{"compound": "amorphous InGaZnO4 (cooled at 3 K/ps)", "system": "Zn atom (bonded to 4 O; 3.60 Å from the defect) at an O vacancy holding one H (charge -1; as H on metal; the missing O was bonded to 2 Ga and 1 Zn; nearest metals Ga at 1.6 Å, Zn at 1.7 Å, Ga at 2.1 Å, Ga at 3.1 Å and Zn at 3.5 Å)", "method": "r²SCAN", "remark": "such values missed their lab check; a learned potential made the glass; it may ionize in a larger cell; metals trap two of the electrons, and in HSE06 such forms are almost never as stable as charge +1", "quadrupole coupling C_Q of ⁶⁷Zn [MHz]": -18.7, "field-gradient asymmetry η": 0.58}